{"compound": "C6H12CaN4O9S2", "space_group": "P-1", "method": "r2SCAN + SOC", "valence spin splitting [meV]": 0.00, "valence spin splitting coefficient α [eV Å]": 0.00, "conduction spin splitting [meV]": 0.00, "conduction spin splitting coefficient α [eV Å]": 0.00}
{"compound": "Rb₄CdSb₂", "space_group": "R-3m", "method": "r2SCAN + SOC", "valence spin splitting [meV]": 0.00, "valence spin splitting coefficient α [eV Å]": 0.00, "conduction spin splitting [meV]": 0.00, "conduction spin splitting coefficient α [eV Å]": 0.00}
{"compound": "MgHF3", "space_group": "P21/m", "method": "r2SCAN + SOC", "valence spin splitting [meV]": 0.00, "valence spin splitting coefficient α [eV Å]": 0.00, "conduction spin splitting [meV]": 0.00, "conduction spin splitting coefficient α [eV Å]": 0.00}
{"compound": "gamma-sulphur", "method": "r2SCAN + SOC", "valence spin splitting [meV]": 0.00, "valence spin splitting coefficient α [eV Å]": 0.00, "conduction spin splitting [meV]": 0.00, "conduction spin splitting coefficient α [eV Å]": 0.00}